We ran r²SCAN on Nb4VCo5 (P4/mmm) and found that its volume is 13.4 Å³/atom.
We ran SG4 on YO₃ (Cmcm) and found that its volume is 11.2 Å³/atom.